With r2SCAN, we obtain for tetragonal SrCuO2 (-1.5% uniaxial strain along [001]) a lattice constant a of 3.914 Å, a lattice constant c of 3.397 Å, a density of 5.846 g/cm³, a mean distance to the nearest neighbour of 2.115 Å, a shortest distance from O to its first shell of neighbours of 1.957 Å and a longest distance from O to its first shell of neighbours of 1.957 Å. Experiment gives SrCuO2 (P4/mmm) a = 3.925 Å (synthesised at high pressure and temperature). Experiment gives unstrained SrCuO2 (Cmcm) a density of 5.32 g/cm³ (single crystal, X-ray density). With SevenNet-0 (machine-learned potential), we obtain for Cu2Bi2O7 [C2/m] (remark: doubtful: it relaxed to a cell whose proportions differ from the given one's by over 8%) a volume of 16.3 Å³ per atom.